Calculated properties

Q: What does r2SCAN+rVV10 with HSE06 band edges give for the monoclinic ScAl3N4(010) [wurtzite (11-20)]/tetragonal BaO2(110) heterojunction?
A: The VBM of the film relative to the substrate is 1.10 eV and the CBM of the film relative to the substrate is 2.28 eV.

Q: What does r2SCAN+rVV10 with HSE06 band edges give for P-3m1 ZrS2(0001) on Pnma GeS(100)?
A: The VBM of the film relative to the substrate is -1.31 eV and the CBM of the film relative to the substrate is -1.33 eV.